DFT results

Crystal & Space group & Functional & Remark & E_mix (ref. TaS₂ and NbS₂, both P3̄m1) [meV atom⁻¹] \\
\hline
NbS₄Ta & P2/m, no. 10 & WC & doubtful: it includes the strain energy of another functional's geometry & -2.267 \\